[PBEsol] La3PdZn [C2/m], (110) surface, 10.4 Å film: WF = 2.9 eV